Task: estimate the PBE0 result for LiBeBO3 (space group P-1).
Answer: ΔHf -2.61 eV per atom

Task: estimate the r2SCAN+rVV10 result for Cs4MgI6 (cesium magnesium iodide) (space group Im-3m).
Answer: bulk modulus K 8 GPa

Task: estimate the Boltzmann equation in r2SCAN result for PdSe (palladium(II) selenide) (space group P42/mmc) (remark: without scattering by electrons).
Answer: anisotropy factor κ_lat(max)/κ_lat(min) at room temperature from the BTE with the r2SCAN meta-GGA 1.45, 300 K lattice thermal conductivity (LTC) in the lowest-κ direction from r2SCAN Boltzmann transport calculations 12.05 W/(m·K) and r2SCAN direction-averaged lattice thermal conductivity κL at room temperature 15.7 W/(m·K)

Task: estimate the r2SCAN+U result for Li3CrO4 (lithium chromate(V)) (space group Pmn21).
Answer: site magnetic moment (max.) 0.79 μB, μ0M 0.14 T and magnetic energy difference ΔE = E_other − EFM (lowest-energy other order) 1 meV per magnetic atom

Task: estimate the G0W0 with spin-orbit coupling result for Lu4Al2O9 (LuAM) (space group P21/c).
Answer: calculated energy band gap 6.36 eV

Task: estimate the r²SCAN result for intermetallic LiSrIn4 (space group Immm).
Answer: current spin polarization P (majority minus minority) 0.00 %, lowest Drude plasma frequency in any crystal direction 4.07 eV, maximum plasma frequency over all directions 4.27 eV, resistivity–mean free path product 25.2 10⁻¹⁶ Ω m², resistivity–mean free path product along the most favorable axis 22.7 10⁻¹⁶ Ω m² and worst-axis ρλ product 27.0 10⁻¹⁶ Ω m²

Task: estimate the r²SCAN result for a (110)-oriented surface of PtInGe (platinum indium germanide) (space group F-43m).
Answer: vacuum work function 4.57 eV

Q: What does r2SCANh give for BaNb6O16 (barium niobium oxide) (space group Amm2) (remark: without LO-TO splitting)?
A: The highest-frequency Γ mode without LO–TO splitting is 895 1/cm.